DFT results

Task: estimate the PBEsol on HSE06 geometries result for Ca on Al's site next to Mg on Al's site in wurtzite AlN (space group P63mc) (charge +1, spin 3/2, about Cs symmetry, nucleus: Mg with 4 N at 1.98 to 2.11 Å, part of the defect, 2.11 Å from the atom with the most spin) (remark: a state with opposed spins is lower; the ground state is unsure).
Answer: e²qQ/h for ²⁵Mg 12.2 MHz and spin-up minus spin-down electron count in the atom's Voronoi cell 0.009 electrons

Q: What does DD-PBE0 on HSE06 geometries give for the Os_{Mg} defect in magnesium oxide (charge +1, spin 1/2, about D4h symmetry, nucleus: Mg with 6 O at 2.07 to 2.13 Å, 3.02 Å from the atom with the most spin, mean of 4 alike)?
A: The e²qQ/h for ²⁵Mg is -1.71 MHz and the spin-up minus spin-down electron count in the atom's Voronoi cell is 0.002 electrons.

Q: What does r²SCAN on HSE06 geometries give for the Cl_{O}–Mg_{Zr} pair in monoclinic zirconia (space group P2₁/c) (charge -2, spin 1/2, on the O site with 3 Zr at a mean 2.09 Å, about C1 symmetry, nucleus: Mg with 5 O at 1.97 to 2.25 Å and 1 Cl at 2.35 Å, part of the defect, 4.63 Å from the atom with the most spin)?
A: The e²qQ/h for ²⁵Mg is -5.70 MHz and the spin-up minus spin-down electron count in the atom's Voronoi cell is 0.000 electrons.

Q: What does DD-PBE0 on HSE06 geometries give for the B_{N}–Mg_{B} pair in h-boron nitride (space group P6₃/mmc) (at the measured lattice, charge 0, spin 1/2, about C1 symmetry, nucleus: Mg with 3 N at 1.92 to 2.15 Å, part of the defect, 2.28 Å from the atom with the most spin)?
A: The e²qQ/h for ²⁵Mg is 19.8 MHz and the spin-up minus spin-down electron count in the atom's Voronoi cell is 0.074 electrons.